At the DFT-PBEsol level, ZrO2 in the monoclinic P21/c structure, Sr content 3.12% of cation sites, oxygen-vacancy content 1.56% compensating and 3.12% uncompensated, per oxygen site (σ = 0, single SQS configuration, Zr31SrO61) (remark: not checked against measurements) shows a ΔE vs. Pca2_1 of -31.5 meV per formula unit.
At the r²SCAN+rVV10 level, the band of the symmetric C-H stretch of CH3 bonded to Pt (3 modes per cell) at the reacting site after the step Pt(MeCp)Me3 → C9H15Pt* + H* (Pt(MeCp)Me3 dissociates at a C-H bond of the ring's methyl) on Ir(111) (clean) (1.0 nm² supercell) (remark: such values missed their lab check in r2SCAN+rVV10; the product may have lower forms) shows a minimum harmonic wavenumber among the band's modes of 2999 1/cm and a maximum harmonic wavenumber among the band's modes of 3018 1/cm.
According to transition-state theory on HSE06-D3(BJ)//r²SCAN+rVV10, the reaction O-CrO2Cl* + H2O → O-CrO2(OH)* + HCl (co-reactant's ligand exchange; following O-H* + CrO2Cl2 → O-CrO2Cl* + HCl; the grafted Cr is bonded to one O of the surface) on OH-terminated α-cristobalite SiO2(101), 4.9 single SiOH/nm² (surface cell area 1.63 nm²) (remark: r2SCAN+rVV10 missed its lab check on barriers; the products lie above the transition state) has a common logarithm of the barrier-crossing frequency per free site, in s⁻¹, from the gas at 1 Torr and 100 °C of -1.1, a common logarithm of the barrier-crossing frequency per free site, in s⁻¹, from the gas at 1 Torr and 200 °C of -0.3, a common logarithm of the barrier-crossing frequency per free site, in s⁻¹, from the gas at 1 Torr and 300 °C of 0.3, a common logarithm of the barrier-crossing frequency per free site, in s⁻¹, from the gas at 1 Torr and 400 °C of 0.7, a log10 of the surface reaction rate constant in s⁻¹, starting from the adsorbed state, at 100 °C of 1.7 and a log10 of the surface reaction rate constant in s⁻¹, starting from the adsorbed state, at 200 °C of 4.2.
According to PBEsol ΔSCF on r²SCAN geometries, S substituting for P neighboring Zn substituting for Ga in cubic GaP (charge 0, atom: S with 3 Ga at 2.40 to 2.41 Å and 1 Zn at 2.49 Å, part of the defect) (remark: such values missed their lab check, which had only other elements; one k-point can split like atoms by about 0.3 eV) has a ΔE_B(S 2p) relative to S_P (q = +1) of -0.46 eV.
At the PBEsol on rescaled r²SCAN geometries level, the Mn-O pair (Mn on Co's site and interstitial O) in Co [Fm-3m] (108-site supercell) (remark: not checked against measurements; the functionals find different magnetic states; only an order of magnitude, with no vibrational entropy) shows a log10 of the equilibrium association constant K = [XY]/([X][Y]) in dilute solution at 100 °C (pair and free-solute concentrations per host atom) of 4.8 and a log10 of the equilibrium association constant K = [XY]/([X][Y]) in dilute solution at 400 °C (pair and free-solute concentrations per host atom) of 3.0.
At the r²SCAN+rVV10 level, the etch step *OH + *OH → *O + H2O(g) (H2O forming from OH and a neighbouring OH; once the site has reacted with 2 HCl) on bare surface of noncrystalline Al2O3 (initial bond lengths at the reacting O: O–H 0.97, O–Al 1.85, 1.88 and 2.40 Å, cleaved bond 0.97 Å, 1.11 nm² supercell) (remark: one patch of a glass that a learned potential made) shows a O-H distance at the transition state (a bond that the reaction forms) of 0.98 Å, a scissile O–H bond length in the transition structure of 2.20 Å, an O-Al distance at the TS (shorter of the two bonds cleaved) of 1.93 Å and an O-Al bond length at the saddle point, longer of two broken bonds of 2.75 Å.
At the DFT-r2SCAN level, Pd impurity in WSi2 [I4/mmm, tetragonal] (chemical-potential range limited by precipitation of the pure elements or by vacancies forming spontaneously, without other compounds as competing phases) (remark: this method missed its lab check; may not be converged with the cell's size; this route is in doubt) shows a W-rich equilibrium activation enthalpy of diffusion via V_W, with its most stable site as the zero of energy of 10.44 eV, an equilibrium activation energy for diffusion by the Si vacancy mechanism, relative to its most stable site (W-rich limit) of 2.49 eV, an equilibrium activation energy for diffusion by the W vacancy mechanism, relative to its most stable site (Si-rich limit) of 8.89 eV and a Si-rich equilibrium activation enthalpy of diffusion via V_Si, with its most stable site as the zero of energy of 3.74 eV.
According to DFT-r2SCAN, (Zn, Ti)-codoped w-Al0.75Sc0.25N with Zn on 8.33% and Ti on 8.33% of cation sites (σ = 0, Al28Sc12Ti4Zn4N48 SQS (one configuration), homogeneous P reversal, wurtzite → h-BN-like → inverted wurtzite) (remark: not checked against measurements) has an activation barrier for ferroelectric switching of 87.8 meV per formula unit, a relative energy of the reversed state (initial state = 0, dopants not redistributed) of 8.7 meV per formula unit and a spontaneous polarization P_s (half the switched charge along c) of 112.6 μC/cm2.
At the LC-ωPBE-D3(BJ)/SMD//B3LYP-D4 level, the scission of the Si-N bond of Si(OH)3-NH2 (a Si3N4 model cluster) by HF2⁻ in aqueous solution (2 extra explicit H2O, [etchant] = 1 M, associative pathway) (remark: this method missed its lab check) shows a G(reactant complex) − G(separated reactants) at 25 °C of 13.4 kJ mol⁻¹, an activation free energy from the separated reactants to the first transition state (Si–F bond formation) at 25 °C of 41.4 kJ mol⁻¹, a free energy of the adduct intermediate relative to the isolated reactants at 25 °C of -20.7 kJ mol⁻¹, a ΔG(isolated reactants → transition state 2) for cleavage of the Si–N bond at 25 °C of -1.8 kJ mol⁻¹ and a ΔG of the product complex vs. separated reactants (25 °C) of -31.4 kJ mol⁻¹.
According to ωB97M-V//ωB97X-D3(BJ), the gas-phase dissociative ionization e⁻ + MgCp2(NH3) → MgCp(NH3)⁺ + Cp + 2 e⁻ (remark: not checked against measurements) has a thermodynamic energy threshold E_thr at 0 K of 8.08 eV.
According to HSE06 on r²SCAN geometries, a Zn atom (bonded to 4 O; to 5 O without the defect; 2.38 Å from the defect) at an O vacancy holding one H (charge +1; as H on metal; the missing O was bonded to 1 In and 3 Zn; nearest metals Zn at 2.1 Å, Zn at 2.2 Å, Zn at 2.4 Å, In at 2.4 Å and Zn at 3.1 Å) in amorphous In-Zn mixed oxide with a molar In-to-Zn ratio of 1:5 (remark: such values missed their lab check; a learned potential made the glass) has a C_Q (e²qQ/h) of ⁶⁷Zn of 34.8 MHz.
According to r²SCAN with semicore states, a Ga atom (bonded to 4 O at 1.83 to 1.85 Å) in amorphous Ga-Zn mixed oxide with a molar Ga-to-Zn ratio of 5:1 (pristine, quenched model 8) (remark: such values missed their lab check; a learned potential made the glass) has a quadrupole interaction constant C_Q of the ⁷¹Ga nucleus of -20.1 MHz.
At the r²SCAN with half a core hole level, an O atom (neighbours Zn at 1.99 Å (which has 3 O), Ga at 1.99 Å (5 O), Ga at 2.05 Å (5 O), In at 2.20 Å (6 O); 2.74 Å from the defect) at an O vacancy (charge 0; the missing O was bonded to 1 Ga and 2 Zn; nearest metals Ga at 1.5 Å, Zn at 1.7 Å, Zn at 1.9 Å, Ga at 2.7 Å and Ga at 2.7 Å) in amorphous phase of InGaZnO4 (270 K/ps quench) (smeared by 1 eV, energy axis anchored to the peak position measured for ZnO) (remark: such values missed their lab check; a learned potential made the glass; includes a lasting rearrangement of the glass) shows an oxygen K-edge photoabsorption onset (defined by σ reaching 0.25 Mb) of 532.59 eV, an absorption-weighted mean photon energy ⟨E⟩ at the O K edge from 528 to 548 eV of 538.52 eV, an O K-edge XANES peak energy (peak 1 of 3) of 535.4 eV, a photon energy of O K-edge absorption peak 2 of 3 of 538.7 eV and an O K-edge XANES peak position (peak 3 of 3) of 541.9 eV.
At the transition-state theory on rev-vdW-DF2 with r²SCAN+rVV10's prefactor level, a single yttrium adatom on a bare MgO(100) surface (remark: the same calculation in r2SCAN+rVV10 missed its lab check on barriers; the program warned about an electronic state) shows an adatom hop rate per path along the easy diffusion direction at 25 °C of 1.4 s⁻¹, an adatom hop rate per path along the easy diffusion direction at 100 °C of 360 s⁻¹, an adatom hop rate per path along the easy diffusion direction at 250 °C of 210000 s⁻¹ and an adatom hop rate per path along the easy diffusion direction at 400 °C of 7.2e+06 s⁻¹.
According to DFT-HSE06, substitutional S in diamond (C) (charge -1, spin 1/2, about C2v symmetry, nucleus: C with 4 C at 1.53 to 1.56 Å, 3.07 Å from the atom with the most spin, mean of 4 alike) (remark: probably depends on the cell's size) has a carbon-13 contact hyperfine coupling of 26.0 MHz, a dipolar ¹³C hyperfine coupling constant T (A∥ = a_iso + 2T) of 0.73 MHz, a net spin within the atom's Voronoi cell of 0.008 electrons, an integrated s spin density inside the atomic PAW sphere of 0.003 electrons and a p-orbital spin population in the atom's PAW sphere of 0.003 electrons.
According to rev-vdW-DF2//r²SCAN+rVV10, iPrOH adsorbed on bare monoclinic HfO2(001) (molecularly adsorbed at 0.95 per nm²) (remark: the surface is metastable, as it has a lower form; at best metastable, as a reacted form is lower in r2SCAN+rVV10; a bond of the surface opens) has a binding energy to the surface (negative if bound) of -2.03 eV.
According to optB86b-vdW on r²SCAN geometries, vacancy-assisted Cd migration in TiSi2 [Fddd, orthorhombic] (on the Si sublattice, in a pair with one Si vacancy, cell setting with a < b < c) (remark: not checked against measurements) has a solute–vacancy binding energy (positive = attractive) of 0.53 eV.
At the HSE06 ΔSCF on r²SCAN+rVV10 geometries level, an F atom (bonded to Si of the surface; one of 3 alike) of reacted NF3 (split into N (on Si) and 3 × F (on Si)) on Si(100)-(2×1), with one NH2 and one H on each dimer, and every NH2 on the same side of the row (coverage 0.85 per nm²) (remark: other products may be lower) shows a F 1s binding energy (referenced to the vacuum level of the adsorbate-free surface, calibrated to one measured line) of 690.19 eV.
At the transition-state theory on r²SCAN+rVV10 level, the reaction NH3(g) → NH2* + H* (dissociative adsorption; NH2 goes to the Al atom and H to the As atom) at two bonded surface atoms (bare Al and bare As) on adsorbate-free AlAs(110) (1.36 nm² surface cell) (remark: this method missed its lab check on barriers) shows a common logarithm of the reaction rate in s⁻¹ per open site under 1 Torr of reactant gas at 550 °C of 2.7, a common logarithm of the reaction rate in s⁻¹ per open site under 1 Torr of reactant gas at 700 °C of 2.8, a base-10 logarithm of the forward reaction rate constant (s⁻¹) from the adsorbed complex at 400 °C of 0.6, a base-10 logarithm of the forward reaction rate constant (s⁻¹) from the adsorbed complex at 550 °C of 3.0 and a base-10 logarithm of the forward reaction rate constant (s⁻¹) from the adsorbed complex at 700 °C of 4.6.
At the binary-encounter-Bethe (BEB) theory on G0W0 levels//ωB97X-D3(BJ) level, gaseous SnF3 (name: tin trifluoride) (remark: not checked against measurements) shows an energy of the electron-impact ionisation cross-section maximum of 102 eV.
According to DFT-r2SCAN, Re_Zr substitutional defect in amorphous ZrB2 (mean of the per-site values) (remark: a learned potential made the glass) has a Bader charge of Re of 0.13 e, a Bader atomic volume of Re of 17.4 Å^3, a m_Re of 0 μ_B and a nearest-neighbour distance from Re of 2.25 Å.
According to ωB97X-V, the transition state of the gas-phase protolysis MoHCp(CO)3 + CH3OH → MoH(CH3O)(CO)3 + CpH (singlet reaction channel) has a modulus of the imaginary frequency ω‡ of 985 1/cm and a Hirshfeld group charge Q of the atoms originating from the first reactant of 0.05 e.
At the RPBE//r²SCAN+rVV10 level, the removal of one surface atom as Ag(g) on F adsorbed on clean Ag(100), coverage 18.1 nm⁻² (surface unit cell of 1.33 nm²) (remark: not checked against measurements; a rebuilt layer, which a real surface needn't reach; an upper bound) shows a minimum removal energy over the sites sampled, any ligands coming from the surface of 2.29 eV.
At the PBE0-D3(BJ)//ωB97X-D3(BJ) level, the reactant complex (RC) for the abstraction Ga(C2H5)3(g) + CF3(g) → Ga(CH3CH)(C2H5)2(g) + CHF3(g) (calculated as a doublet) (remark: not checked against measurements) shows a H − H(separated reactants) at 298 K of -65.6 kJ mol⁻¹.
At the ωB97M-V/SMD//B3LYP-D4 level, the aqueous Si(OSiH3)(OH)2-OSiH3 + HF2⁻ reaction (Si–O cleavage, SiO2 cluster model) (without additional explicit water molecules, etchant 1 mol L⁻¹, associative route) (remark: this method missed its lab check; the change with temperature is unreliable; with so few waters the barrier may be far off) shows a ΔG‡(80 °C, largest rise from reactants or any earlier minimum) of 40.3 kJ mol⁻¹ and a lg(k/s⁻¹) per bond from Eyring theory at 80 °C and c(etchant) = 1 mol/L of 6.9.
According to optB88-vdW//rev-vdW-DF2, the reaction Si3H8* + F* → SiH3SiH2SiH2* + HF* on Si-terminated PtSi(011) (axes b < a < c) precovered with 5.1 F per nm² (1.58 nm² surface supercell) (remark: not checked against measurements; it may split as it lands; the surface itself rearranges) has a reaction energy at infinite separation of the adsorbed species of 0.73 eV.
At the optB88-vdW//rev-vdW-DF2 level, the conversion of Ta(NH3)I5* to Ta(NH2)(HI)I4* on N-terminated ε-TaN(10-11) (remark: the same calculation in rev-vdW-DF2 missed its lab check; the path may rise further; only an estimate, as no saddle converged; further bonds break past the saddle; the top lies below the separated reactants or products) shows an activation energy from the adsorbed reactant of 0.61 eV.
According to HSE06 on r²SCAN+rVV10 geometries, rock salt ZnO with S on 4.17% of the anion sites (Zn48O46S2 cell at its equilibrium lattice parameters) (remark: this method missed its lab check) has a computed E_g (counting any defect levels) of 2.6 eV.
According to r²SCAN ΔSCF on r²SCAN+rVV10 geometries, a Ta atom (in Cl4Ta; bonded to 4 Cl, and to 2 O of the surface) of reacted TaCl5 (split into Cl4Ta (on Ga and O) and Cl (on Ga)) on pristine β-Ga2O3(010) (adsorbed at an areal density of 0.73/nm²) (remark: not checked against measurements; the surface is metastable, as it has a lower form; other products may be lower; less sure for a transition metal in a compound) has a Ta 4f7/2 XPS shift due to initial-state effects, relative to Ta with 5 bonded Cl neighbors in TaCl5 vapor of -0.28 eV.
According to HSE06 on r²SCAN geometries, an In atom (bonded to 5 O; 3.27 Å from the defect) at an O vacancy (charge +2; the missing O was bonded to 1 In, 2 Ga and 1 Zn; nearest metals In at 2.3 Å, Zn at 2.4 Å, Ga at 2.6 Å, Ga at 2.7 Å and Ga at 3.1 Å) in amorphous phase of In-Ga-Zn-O with 3:2:1 cation stoichiometry (remark: such values missed their lab check, which had only other elements; a learned potential made the glass) has a quadrupole coupling constant C_Q of ¹¹⁵In of 302 MHz.
At the r²SCAN with a full core hole level, an O atom (neighbours In at 2.03 Å (which has 5 O), In at 2.12 Å (5 O), In at 2.17 Å (5 O); 2.7 Å from the defect) at an O vacancy (charge 0; the missing O was bonded to 3 In; nearest metals In at 1.7 Å, In at 2.1 Å, In at 2.5 Å, In at 3.1 Å and In at 3.1 Å) in amorphous In-Ga-Zn oxide (In:Ga:Zn = 4:1:1) (remark: such values missed their lab check; a learned potential made the glass; it may ionize in a larger cell) shows a shift in the O K-edge absorption threshold with respect to the same atom without the defect of -0.02 eV and a defect-induced shift of the same atom's O K-edge absorption centroid of -0.18 eV.
At the PBEsol on r²SCAN geometries level, the recoil ejection of AlBr2 from the surface of initially clean Al(110) with 8.9 Br atoms added per nm² (whole AlBr2 group kicked along the outward surface normal, 2 Al–Br bonds to the surface, group's Al atom 1.16 Å below the topmost atom, 0.90 nm² cell, 0 K) (remark: the same calculation in r2SCAN missed its lab check on differences between elements' cohesive energies) shows an energy to remove a neutral AlBr2 fragment to infinity without any relaxation of 2.88 eV.